Computed values

[rev-vdW-DF2] BaPdBr6 (space group R-3, no. 148): net spin moment = 0.00 Bohr magnetons per atom
[DFT (r2SCAN)] SbF3 (space group Cmc21): net spin moment = 0.00 Bohr magnetons per atom
[r2SCAN+rVV10] Li2Hg3PbBi4 (space group Pmmm, no. 47): net spin moment = 0.00 Bohr magnetons per atom
[hybrid DFT (HSE06)] rutile SnO2: net spin moment = 0.00 Bohr magnetons per atom
[r2SCAN+rVV10] tetragonal LiYO2 (space group I41/amd): net spin moment = 0.00 Bohr magnetons per atom
[r2SCAN+rVV10] Cd(NO3)Cl (space group Pnma, no. 62): net spin moment = 0.00 Bohr magnetons per atom
[r2SCAN+rVV10] Sr2ZnO2Cl2 (space group I4/mmm, no. 139): net spin moment = 0.00 Bohr magnetons per atom
[DFT (r2SCAN)] ZnIn2SnN4 (space group Pc, no. 7): net spin moment = 0.00 Bohr magnetons per atom
[DFT (r2SCAN)] CsY3Zn4Te2 (space group R3m): net spin moment = 0.00 Bohr magnetons per atom
[DFT (r2SCAN)] ZrCoP (space group Pnma, no. 62): net spin moment = 0.00 Bohr magnetons per atom
[r2SCAN+rVV10] K4HfTe3Cl2 (space group Cmcm, no. 63): net spin moment = 0.00 Bohr magnetons per atom
[hybrid DFT (HSE06)] NaTa(BO3)2 (space group P-3, no. 147): net spin moment = 0.00 Bohr magnetons per atom
[r2SCAN+rVV10] NaTmTi2O6 (space group Pmn2_1, no. 31) (remark: 4f moments left out): net spin moment = 0.00 Bohr magnetons per atom
[r2SCAN+rVV10] β-brass (CuZn): net spin moment = 0.00 Bohr magnetons per atom
[r2SCAN+rVV10] AgIn5Te8 (space group P-42m): net spin moment = 0.00 Bohr magnetons per atom
[DFT (r2SCAN)] YThS2 (space group P4/mmm, no. 123): net spin moment = 0.00 Bohr magnetons per atom
[HSE06+D3] HgBr2 (space group Cmc2_1, no. 36): net spin moment = 0.00 Bohr magnetons per atom
[DFT (r2SCAN)] orthorhombic YInO3: net spin moment = 0.00 Bohr magnetons per atom
[DFT (r2SCAN)] Ba2CuHg (space group Fm-3m, no. 225): net spin moment = 0.00 Bohr magnetons per atom
[r2SCAN+rVV10] Cs4ZrTe3Se (space group P21/m): net spin moment = 0.00 Bohr magnetons per atom
[DFT (r2SCAN)] NaOH·H2O (space group Pna21): net spin moment = 0.00 Bohr magnetons per atom
[DFT (r2SCAN)] KBa2NH2 (space group R-3m, no. 166): net spin moment = 0.00 Bohr magnetons per atom
[r2SCAN+D4] chalcopyrite AgGaSe2 (space group I-42d, no. 122): net spin moment = 0.00 Bohr magnetons per atom
[r2SCAN+rVV10] K3Au3BiSb (space group R3m): net spin moment = 0.00 Bohr magnetons per atom